individual Cu adatom on Rh(111) in the presence of 0.25 ML of coadsorbed Cl
functional: GGA-PBEsol
remark: the same calculation in r2SCAN+rVV10 missed its lab check on metal adatoms; the added element's arrangement is assumed; one such structure, met by chance
atomic adsorption energy with respect to the isolated atom, once incorporated into or reconstructing the surface: -3.260 eV

a single Mo adatom at a close-packed step of fcc Co(100)
functional: RPBE
remark: the same calculation in r2SCAN+rVV10 missed its lab check on metal adatoms; one such structure, met by chance
atomic adsorption energy with respect to the isolated atom, once incorporated into or reconstructing the surface: -4.310 eV

Cu/Cu(111), single adatom at an A-type step with alternating Cu and In edge atoms
functional: r2SCAN+rVV10
remark: this method missed its lab check on metal adatoms; the added element's arrangement is assumed; one such structure, met by chance
atomic adsorption energy with respect to the isolated atom, once incorporated into or reconstructing the surface: -4.074 eV

single Ir adatom on clean tetragonal W2N(001) (β-Mo2N structure)
functional: rev-vdW-DF2
remark: the same calculation in r2SCAN+rVV10 missed its lab check on metal adatoms; the surface is metastable, as it has a lower form; one such structure, met by chance
atomic adsorption energy with respect to the isolated atom, once incorporated into or reconstructing the surface: -7.492 eV

a single Ir adatom at a B step (with a triangular microfacet), with Al in every second site of its edge, of Ir(111)
functional: r2SCAN+rVV10
remark: this method missed its lab check on metal adatoms; the program warned about an electronic state; the added element's arrangement is assumed; one such structure, met by chance
atomic adsorption energy with respect to the isolated atom, once incorporated into or reconstructing the surface: -7.187 eV

a single Co adatom on Si(111), with one H on each top Si atom
functional: r2SCAN+rVV10
remark: this method missed its lab check on metal adatoms; one such structure, met by chance
atomic adsorption energy with respect to the isolated atom, once incorporated into or reconstructing the surface: -3.248 eV

Mo adatom at a close-packed step on Mo(110) with In at alternate step-edge sites
functional: r2SCAN+rVV10
remark: this method missed its lab check on metal adatoms; the slab's magnetism may be an artefact; the added element's arrangement is assumed; one such structure, met by chance
atomic adsorption energy with respect to the isolated atom, once incorporated into or reconstructing the surface: -5.824 eV

one adsorbed tungsten atom at a step with a triangular microfacet (B type) on the (111) surface of platinum
functional: GGA-PBEsol
remark: the same calculation in r2SCAN+rVV10 missed its lab check on metal adatoms; one such structure, met by chance
atomic adsorption energy with respect to the isolated atom, once incorporated into or reconstructing the surface: -9.299 eV

single W adatom on the Ta(110) surface whose outermost layer is one-quarter Co
functional: GGA-PBEsol
remark: the same calculation in r2SCAN+rVV10 missed its lab check on metal adatoms; the added element's arrangement is assumed; one such structure, met by chance
atomic adsorption energy with respect to the isolated atom, once incorporated into or reconstructing the surface: -8.497 eV